Computed values

Within r²SCAN+rVV10, rock-salt AlN co-doped with 25 at.% Zn and 25 at.% Zr (cation basis) (relaxed lattice parameters and positions (zero stress), one Al₂₄Zn₁₂Zr₁₂N₄₈ SQS, no configurational averaging) is found to have an effective coordination number of aluminum of 5.6, a mean Al bond length of 2.060 angstrom, an effective coordination number of zirconium of 5.8, a mean Zr bond length of 2.176 angstrom, an effective coordination number of zinc of 5.5 and a mean Zn bond length of 2.188 angstrom.
wurtzite AlN co-doped with Mg (8.33% of cation sites) and Sn (8.33% of cation sites) (relaxed lattice parameters and positions (zero stress), one Al₄₀Mg₄Sn₄N₄₈ SQS, no configurational averaging) was studied in r²SCAN+rVV10, where its effective coordination number of aluminum equals 4.0, its mean Al bond length equals 1.895 angstrom, its effective coordination number of magnesium equals 4.0, its mean Mg bond length equals 2.046 angstrom, its effective coordination number of tin equals 4.0 and its mean Sn bond length equals 2.043 angstrom.
Sc-doped wurtzite AlN with Sc on 33.3% of cation sites ((0001) layer biaxially strained by +3%, one Al₃₂Sc₁₆N₄₈ quasirandom cell, no configurational averaging) was studied in r²SCAN+rVV10, where its effective coordination number of aluminum equals 4.0, its mean Al bond length equals 1.926 angstrom, its effective coordination number of scandium equals 4.2, its mean Sc bond length equals 2.109 angstrom, its effective coordination number of nitrogen equals 3.8 and its mean N bond length equals 1.969 angstrom.
Within r²SCAN+rVV10, AlN:Zn,W (6.25 and 2.08 cat%, respectively), layered hexagonal structure with the layers fixed flat (relaxed lattice parameters and positions (zero stress), one Al₄₄Zn₃WN₄₈ SQS, no configurational averaging) is found to have an effective coordination number of aluminum of 4.6, a mean Al bond length of 1.944 angstrom, an effective coordination number of zinc of 4.6, a mean Zn bond length of 2.054 angstrom, an effective coordination number of tungsten of 4.6 and a mean W bond length of 1.931 angstrom.
Within r²SCAN+rVV10, nonpolar layered hexagonal Al₀.₆₇Sc₀.₃₃N with its layers held flat and titanium substituting for 2.08% of the cations and carbon for 2.08% of the anions (relaxed lattice parameters and positions (zero stress), one Al₃₁Sc₁₆TiCN₄₇ SQS, no configurational averaging) is found to have an effective coordination number of aluminum of 4.6, a mean Al bond length of 1.979 angstrom, an effective coordination number of scandium of 4.9, a mean Sc bond length of 2.112 angstrom, an effective coordination number of titanium of 4.5 and a mean Ti bond length of 2.005 angstrom.
wurtzite AlN co-doped with Mg (4.17% of cation sites) and Ta (2.08% of cation sites) (relaxed lattice parameters and positions (zero stress), one Al₄₅Mg₂TaN₄₈ SQS, no configurational averaging) was studied in r²SCAN+rVV10, where its effective coordination number of aluminum equals 4.0, its mean Al bond length equals 1.890 angstrom, its effective coordination number of magnesium equals 4.0, its mean Mg bond length equals 2.034 angstrom, its effective coordination number of tantalum equals 4.0 and its mean Ta bond length equals 1.940 angstrom.
Lu-doped wurtzite AlN with Lu on 8.33% of cation sites ((0001) layer biaxially strained by +2%, one Al₄₄Lu₄N₄₈ quasirandom cell, no configurational averaging) was studied in r²SCAN+rVV10, where its effective coordination number of aluminum equals 4.0, its mean Al bond length equals 1.915 angstrom, its effective coordination number of lutetium equals 4.1, its mean Lu bond length equals 2.163 angstrom, its effective coordination number of nitrogen equals 3.9 and its mean N bond length equals 1.923 angstrom.
Within r²SCAN+rVV10, anatase TiO2 with 1 Al for Ti and 1 Sb for Ti in 16 formula units (lowest arrangement found, stress-free, space group Pmm2) (remark: not checked against measurements) is found to have an Al effective coordination number of 6, a largest Al displacement magnitude u_max from ideal positions of 0.03 angstrom, a mean antimony–ligand distance of 1.967 angstrom, a shortest Sb bond length of 1.959 angstrom, a Sb effective coordination number of 6 and a largest Sb displacement magnitude u_max from ideal positions of 0.01 angstrom.
zinc blende AlN with Sb on 25% of the cation sites (stress-free, one quasi-random Al36Sb12N48 cell) was studied in r²SCAN+rVV10, where its effective coordination number of aluminum equals 3.9, its mean Al bond length equals 1.909 angstrom, its effective coordination number of antimony equals 3.3, its mean Sb bond length equals 2.153 angstrom, its effective coordination number of nitrogen equals 3.5 and its mean N bond length equals 1.932 angstrom.
rock salt AlN with Y on 8.33% of the cation sites (stress-free, one quasi-random Al44Y4N48 cell) was studied in r²SCAN+rVV10, where its effective coordination number of aluminum equals 5.8, its mean Al bond length equals 2.040 angstrom, its effective coordination number of yttrium equals 6.0, its mean Y bond length equals 2.232 angstrom, its effective coordination number of nitrogen equals 5.7 and its mean N bond length equals 2.050 angstrom.
Within r²SCAN+rVV10, zinc blende AlN in which O replaces 6.25% of the anions and 2.08% of the cation sites are vacant for charge compensation (σ = 0, Al₄₇N₄₅O₃ supercell) is found to have an effective coordination number of aluminum of 4.0, a mean Al bond length of 1.884 angstrom, an effective coordination number of nitrogen of 4.0, a mean N bond length of 1.887 angstrom, an effective coordination number of oxygen of 3.0 and a mean O bond length of 1.819 angstrom.
polar orthorhombic (Pca21) ZrO2 with Al on 6.25% of the cation sites and compensating vacancies on 1.56% of the O sites ((111) film at +1% biaxial strain, one quasi-random Zr30Al2O63 cell) was studied in r²SCAN+rVV10, where its effective coordination number of aluminum equals 5.0, its mean Al bond length equals 1.904 angstrom, its effective coordination number of zirconium equals 6.5, its mean Zr bond length equals 2.139 angstrom, its effective coordination number of oxygen equals 3.2 and its mean O bond length equals 2.121 angstrom.